Simulation summary

Sr3Cu2Ge3 in Cmcm by DFT-r2SCAN => dNN(Ge–Ge) 2.46 Å, nearest-neighbour bond length d(Cu–Ge) 2.47 Å, nearest-neighbour bond length d(Sr–Cu) 3.14 Å, nearest-neighbour bond length d(Sr–Ge) 3.14 Å
AgPdIrO4 in Imma by DFT-r2SCAN => nearest-neighbour bond length d(Ir–O) 1.96 Å, nearest-neighbour bond length d(Pd–O) 2.04 Å, nearest-neighbour bond length d(Ag–O) 2.26 Å
LaRu2GeN in Cmcm by DFT-r2SCAN => nearest-neighbour bond length d(Ru–N) 1.87 Å, nearest-neighbour bond length d(Ru–Ge) 2.54 Å, nearest-neighbour bond length d(La–N) 2.75 Å
Mg3Zn9Ga2 in Immm by DFT-r2SCAN => dNN(Zn–Zn) 2.48 Å, nearest-neighbour bond length d(Zn–Ga) 2.57 Å, nearest-neighbour bond length d(Mg–Zn) 2.82 Å
Pd6AuAs in C2/m by DFT-r2SCAN => nearest-neighbour bond length d(Pd–As) 2.42 Å, nearest-neighbour bond length d(Pd–Au) 2.62 Å
AgPt2F11 in I4/mcm by DFT-r2SCAN => nearest-neighbour bond length d(Pt–F) 1.85 Å, nearest-neighbour bond length d(Ag–F) 2.45 Å
C14H14Cl2N2O4Zn in C2/c by r2SCAN+rVV10 => nearest-neighbour bond length d(Zn–Cl) 2.25 Å
MgSbH in P2/m by DFT-r2SCAN => nearest-neighbour bond length d(Mg–H) 1.90 Å, nearest-neighbour bond length d(Mg–Sb) 2.96 Å
Sc3TiNb3N8 in R-3m by DFT-r2SCAN => nearest-neighbour bond length d(Ti–N) 2.07 Å, nearest-neighbour bond length d(Nb–N) 2.16 Å, nearest-neighbour bond length d(Sc–N) 2.19 Å
SnTa2Te4 in P21/c by r2SCAN+rVV10 => nearest-neighbour bond length d(Ta–Te) 2.82 Å, nearest-neighbour bond length d(Sn–Ta) 2.90 Å
AgZn2 in Cmcm by DFT-r2SCAN => dNN(Zn–Zn) 2.67 Å, nearest-neighbour bond length d(Ag–Zn) 2.74 Å
Nd4FeOS6 in P63mc by DFT-r2SCAN => nearest-neighbour bond length d(Nd–O) 2.32 Å, nearest-neighbour bond length d(Fe–S) 2.46 Å, nearest-neighbour bond length d(Nd–S) 2.77 Å
Cu3Al2 in R-3m by DFT-r2SCAN => dNN(Cu–Cu) 2.51 Å, nearest-neighbour bond length d(Cu–Al) 2.52 Å
Ca4Cu3Ga in Pmm2 by DFT-r2SCAN => dNN(Cu–Cu) 2.44 Å, nearest-neighbour bond length d(Cu–Ga) 2.48 Å, nearest-neighbour bond length d(Ca–Cu) 2.99 Å, nearest-neighbour bond length d(Ca–Ga) 3.09 Å
ScPd6Te in P4/mmm by DFT-r2SCAN => dNN(Pd–Pd) 2.81 Å, nearest-neighbour bond length d(Sc–Pd) 2.81 Å, nearest-neighbour bond length d(Pd–Te) 2.83 Å
yttrium tantalate in P21/c by DFT-r2SCAN => nearest-neighbour bond length d(Ta–O) 1.91 Å, nearest-neighbour bond length d(Y–O) 2.22 Å
La7Y in Fm-3m by DFT-r2SCAN => dNN(La–La) 3.73 Å, nearest-neighbour bond length d(La–Y) 3.73 Å
ordered PdGa0.5Al0.5 in P21 by DFT-r2SCAN => nearest-neighbour bond length d(Pd–Al) 2.54 Å, nearest-neighbour bond length d(Pd–Ga) 2.55 Å
C19H18OS in P-1 by r2SCAN+rVV10 => nearest-neighbour bond length d(C–H) 1.08 Å, nearest-neighbour bond length d(C–O) 1.36 Å, dNN(C–C) 1.37 Å, nearest-neighbour bond length d(C–S) 1.74 Å
SrIr2Al9 in I41/amd by DFT-r2SCAN => nearest-neighbour bond length d(Ir–Al) 2.60 Å, nearest-neighbour bond length d(Sr–Al) 3.35 Å
Ca5Al9 in R-3m by DFT-r2SCAN => dNN(Al–Al) 2.69 Å, nearest-neighbour bond length d(Ca–Al) 3.08 Å
Y2MnSbO7 in Imma by r2SCAN+U => nearest-neighbour bond length d(Mn–O) 1.94 Å, nearest-neighbour bond length d(Sb–O) 1.96 Å, nearest-neighbour bond length d(Y–O) 2.19 Å
Ta3Mo2 in I4/mmm by DFT-r2SCAN => nearest-neighbour bond length d(Ta–Mo) 2.76 Å
cesium arsenic bromide in P-3m1 by r2SCAN+rVV10 => nearest-neighbour bond length d(As–Br) 2.51 Å, nearest-neighbour bond length d(Cs–Br) 3.75 Å